Computed values

Formula, Space group, Case, Theory, Remark, Relative energy taking the R-3m atomic ordering with 40% unlike-species pairs as zero [meV atom⁻¹]
Bi2GeTe4, "R3m, no. 160", ordered R3m structure with 20% unlike-atom pairs, HSE06 hybrid DFT, doubtful: it includes the strain energy of another functional's geometry, 14.89